1T-HfS2 (P-3m1), Nb on Hf's site by r²SCAN+rVV10 → distance from the Nb atom to its nearest neighbour, S (charge +1) 2.47 Å, displacement of the Nb atom from the lattice site (charge +1) 0.03 Å, distance from the Nb atom to its nearest neighbour, S (charge 0) 2.48 Å, displacement of the Nb atom from the lattice site (charge 0) 0.02 Å, distance from the Nb atom to its nearest neighbour, S (charge -1) 2.53 Å, displacement of the Nb atom from the lattice site (charge -1) 0.00 Å